Calculated properties

tetragonal ordered AgIn<sub>0.5</sub>Ga<sub>0.5</sub>Se<sub>2</sub> (space group I-4) was studied in DFT-PBEsol (remark: doubtful: it includes the strain energy of another functional's geometry), where its enthalpy of mixing ΔH<sub>mix</sub> from the I-42d end members AgGaSe<sub>2</sub> and AgInSe<sub>2</sub> equals 0.927 meV atom⁻¹.